DFT results

AcBiCsKTe$_{4}$ (P2/m, No. 10) / DFT-r2SCAN / average distance from K to its 6 nearest neighbors: 3.802 Å / average distance from Cs to its 6 nearest neighbors: 3.727 Å
AcBiK$_{2}$Te$_{4}$ (P2/m, No. 10) / DFT-r2SCAN / average distance from K to its 6 nearest neighbors: 3.573 Å